Calculated properties

According to HSE06 ΔSCF on r²SCAN geometries, an O atom (of a hydroxyl; neighbours Zn at 1.94 Å (which has 4 O), Ga at 2.13 Å (5 O), In at 2.39 Å (6 O); H at 0.991 Å; 0.99 Å from the defect) at interstitial H (charge -1; as a hydroxyl; nearest metals Zn at 2.1 Å, Ga at 2.3 Å, Ga at 2.5 Å, In at 2.9 Å and In at 3.2 Å) in non-crystalline InGaZnO$_{4}$ formed by cooling at 270 kelvin per picosecond (remark: a learned potential made the glass; metals trap two of the electrons, and in HSE06 such forms are almost never as stable as charge +1; includes a lasting rearrangement of the glass; without the cell's charged background, about 0.2 eV higher per unit of positive charge) has a core-level O 1s binding-energy shift (relative to its element's mean in the defect-free film) of 1.22 eV.